DFT results

YSc2IrO8 (Cmmm) by DFT (r2SCAN) → O 2p orbital occupancy per atom 4.8, centroid of the occupied O 2p PDOS (EF = 0) -2.67 eV
Zr5Pd (P4/mmm) by DFT (r2SCAN) → Zr 4d orbital occupancy per atom 3.1, centroid of the occupied Zr 4d PDOS (EF = 0) -1.47 eV, Pd 4d orbital occupancy per atom 9.2, centroid of the occupied Pd 4d PDOS (EF = 0) -3.85 eV
RbAgBiF5 (C2/c) by DFT (r2SCAN) → Rb 4p orbital occupancy per atom 6.0, centre of gravity of the occupied Rb 4p states with respect to the top of the valence band -9.20 eV, Ag 4d orbital occupancy per atom 9.9, centre of gravity of the occupied Ag 4d states with respect to the top of the valence band -1.04 eV, Bi 6s orbital occupancy per atom 1.9, centre of gravity of the occupied Bi 6s states with respect to the top of the valence band -8.13 eV
PbFCl-type NdOCl by DFT (r2SCAN) → Nd 5d orbital occupancy per atom 1.2, centre of gravity of the occupied Nd 5d states with respect to the top of the valence band -1.97 eV, O 2p orbital occupancy per atom 4.8, centre of gravity of the occupied O 2p states with respect to the top of the valence band -1.14 eV, Cl 3p orbital occupancy per atom 5.5, centre of gravity of the occupied Cl 3p states with respect to the top of the valence band -1.97 eV
VMo3Rh6 (P21/m) by DFT (r2SCAN) → V 3d orbital occupancy per atom 3.8, centroid of the occupied V 3d PDOS (EF = 0) -1.92 eV, Mo 4d orbital occupancy per atom 5.1, centroid of the occupied Mo 4d PDOS (EF = 0) -2.79 eV, Rh 4d orbital occupancy per atom 8.2, centroid of the occupied Rh 4d PDOS (EF = 0) -3.20 eV
CaY3Co8P8 (P4/mmm) by DFT (r2SCAN) → Y 4d orbital occupancy per atom 2.3, Co 3d orbital occupancy per atom 8.0, centroid of the occupied Co 3d PDOS (EF = 0) -2.29 eV, P 3p orbital occupancy per atom 3.7, centroid of the occupied P 3p PDOS (EF = 0) -5.13 eV
BaCoP (Cmce) by DFT (r2SCAN) → Ba 5p orbital occupancy per atom 6.0, centroid of the occupied Ba 5p PDOS (EF = 0) -13.81 eV, Co 3d orbital occupancy per atom 8.0, centroid of the occupied Co 3d PDOS (EF = 0) -1.87 eV, P 3p orbital occupancy per atom 4.3, centroid of the occupied P 3p PDOS (EF = 0) -3.47 eV
Cs(NH3)OH (P21/c) by r2SCAN+rVV10 → Cs 5p orbital occupancy per atom 5.9, centre of gravity of the occupied Cs 5p states with respect to the top of the valence band -7.03 eV, O 2p orbital occupancy per atom 5.2, centre of gravity of the occupied O 2p states with respect to the top of the valence band -1.12 eV, N 2p orbital occupancy per atom 4.4, centre of gravity of the occupied N 2p states with respect to the top of the valence band -4.04 eV
CrV(P2O7)2 (P1) by r2SCAN+U → Cr 3d orbital occupancy per atom 4.0, centre of gravity of the occupied Cr 3d states with respect to the top of the valence band -2.28 eV, V 3d orbital occupancy per atom 2.8, centre of gravity of the occupied V 3d states with respect to the top of the valence band -5.39 eV, P 3p orbital occupancy per atom 1.1, centre of gravity of the occupied P 3p states with respect to the top of the valence band -6.36 eV
ordered Mg0.5Cd0.5TiO3 (R3) by DFT (r2SCAN) → Cd 4d orbital occupancy per atom 9.9, centre of gravity of the occupied Cd 4d states with respect to the top of the valence band -6.25 eV, Ti 3d orbital occupancy per atom 2.0, centre of gravity of the occupied Ti 3d states with respect to the top of the valence band -2.87 eV, O 2p orbital occupancy per atom 5.1, centre of gravity of the occupied O 2p states with respect to the top of the valence band -2.13 eV
Mg7InSn2 (I4/mmm) by DFT (r2SCAN) → In 5s orbital occupancy per atom 1.6, centroid of the occupied In 5s PDOS (EF = 0) -6.12 eV, In 5p orbital occupancy per atom 4.0, centroid of the occupied In 5p PDOS (EF = 0) -2.56 eV, Sn 5s orbital occupancy per atom 1.7, centroid of the occupied Sn 5s PDOS (EF = 0) -8.14 eV
Sc2RuIn2 (I4/mmm) by DFT (r2SCAN) → In 5p orbital occupancy per atom 2.1, centroid of the occupied In 5p PDOS (EF = 0) -3.42 eV